According to harmonic transition-state theory on rev-vdW-DF2, the decomposition of adsorbed SiI₂N(C(CH₃)(NCH(CH₃)₂))(CH(CH₃)₂) to adsorbed SiIN(C(CH₃)(NCH(CH₃)₂))(CH(CH₃)₂) and an adsorbed iodine atom on the silicon-terminated (111) surface of NiSi₂ (remark: this method missed its lab check on barriers) has a log10 of the rate constant of the forward reaction in s⁻¹ at 200 °C of 9.5, a log10 of the rate constant of the forward reaction in s⁻¹ at 300 °C of 10.1, a log10 of the rate constant of the forward reaction in s⁻¹ at 400 °C of 10.4 and a log10 of the site-normalized backward rate constant in s⁻¹ at unit coverages, 300 °C of 5.1.

At the HSE06 level, substitutional Zr on the Y site (ZrY) in cubic Y₂O₃ (most stable configuration of each charge state) (remark: its two charges lie on unlike sites or axes; not checked against measurements) shows a (0/+) defect level above the top of the valence band of 5.14 eV, a linear pressure coefficient of ε(+1/0) − E_VBM of 15 meV/GPa and a pressure coefficient of EC − ε(+1/0) of 14 meV/GPa.